First-principles data

B3P3N8 (space group No. 5) | HSE | Young's modulus in HSE06: 592 GPa | shear modulus: 244.8 GPa | bulk modulus: 338 GPa
AlBO2 (space group No. 59) | HSE | Young's modulus in HSE06: 365 GPa | shear modulus in HSE06: 149 GPa | bulk modulus in HSE06: 221 GPa | Young's modulus over density: 105.5 GPa cm³/g
zinc orthosilicate-III (space group No. 62) | HSE | Young's modulus in HSE06: 106 GPa | shear modulus in HSE06: 41 GPa | bulk modulus: 91 GPa
Ni4ZnO8 (space group No. 166) | HSE | Young's modulus in HSE06: 172 GPa | shear modulus in HSE06: 67 GPa | bulk modulus in HSE06: 129 GPa | Young's modulus along the stiffest direction: 299 GPa